Simulation summary

- barium germanide (BaGe2) (space group #141), on the lattice of BaSi2: GGA-PBEsol resistivity from phonons at 300 K (in the basal plane) 70.97 μΩ cm, resistivity from phonons at 300 K (along c) 128.8 μΩ cm, electron-phonon coupling constant λ 0.755, electrons' mean free path at 300 K 3.861 nm
- Y-Zr-Zn compound YZrZn4 (space group #216), on the lattice of YZrAl4: HSE (remark: without LO-TO splitting) top optical phonon 215 cm⁻¹
- Ge2 S1 Se1 (space group #141), at 2 GPa: vdW-DF2 volume 23.4 Å³ per atom
- Cs1 Se3 Si1 (space group #2): TASK (remark: doubtful) mean electron mass 1.72 electron masses